Compound; Case; Theory; B–F separation for the bond created by the reaction [angstrom]; Mayer bond order of the B–F bond formed in the reaction
intermediate minimum on the potential energy surface for the gas-phase ligand exchange GaHF2 + BH3 → GaH2F + BH2F; total spin 0, having both the existing and the new bonds; ωB97X-D3(BJ); 1.53; 0.63